| Formula | System | Theory | Remark | Result |
|---|---|---|---|---|
| Al_Si substitution at the coincidence-site-lattice interface between tetragonal MoSi₂(110) and bcc Ta(110) | most open Si site, substitutional, solute density 1 per 1.06 nm², matching ratio 3:7 surface cells, θ = 24.7°, Ta strain of 1.4% and -3.1% | r²SCAN | not checked against measurements; an idealized interface, with no sites tried inside the Ta | solute segregation energy, referenced to a substitutional site in bulk MoSi₂ (negative values favour segregation) 0.21 eV |
| Ti substituting for Si at the (211) twin boundary in C11b MoSi2 | one solute atom per 0.85 nm² | r²SCAN | not checked against measurements | min E_seg vs. substitutional solute in bulk MoSi₂ (E_seg < 0: segregation favored) -2.22 eV |
| substitutional Cu on Mo sites at the MoSi₂(110)/TiN(111) interface (tetragonal MoSi₂, N-terminated TiN) | most open Mo site, solute density 1/0.71 nm⁻², coincidence cell 4:9, twist 0.1°, ε(TiN) = 0.9%, 0.6% | r²SCAN | not checked against measurements; an idealized interface, with no sites tried inside the TiN | solute segregation energy, referenced to a substitutional site in bulk MoSi₂ (negative values favour segregation) -0.84 eV |
| Mn substituting for Mo at the coincidence interface of tetragonal MoSi2(110) with Ta-terminated WC-type TaN(0001) | substituting on the most open Mo site, one solute atom per 0.71 nm², matched at 4:9 surface cells, rotated by 0.1°, TaN strained by 2.8% and 2.5% | r²SCAN | not checked against measurements; an idealized interface, with no sites tried inside the TaN | solute segregation energy, referenced to a substitutional site in bulk MoSi₂ (negative values favour segregation) -0.98 eV |
| S substituting for Si at the coincidence interface of tetragonal MoSi2(110) with two sheets of graphene | substituting on the most open Si site, one solute atom per 0.71 nm², matched at 4:13 surface cells, rotated by 13.9°, graphene strained by 2.1% and 1.8% | r2SCAN+rVV10 | not checked against measurements; an idealized interface, with no sites tried inside the graphene; the solute relaxes over 1 Å off that site | solute segregation energy, referenced to a substitutional site in bulk MoSi₂ (negative values favour segregation) -1.85 eV |